Al5InGa2Sb4As4 [No. 1]; PBEsol+D3(BJ) (remark: doubtful: it includes the strain energy of another functional's geometry); mixing energy relative to Al5Ga3Sb4As4 and Al5In3Sb4As4 in the Cm structure: 4.569 meV per atom